* AlLaSn in I4/mmm: HISS calculated band gap Eg 0.00 eV
* Y₆AsPSe₄ in C2/m: DFT (PBEsol) ΔHf -1.83 eV/atom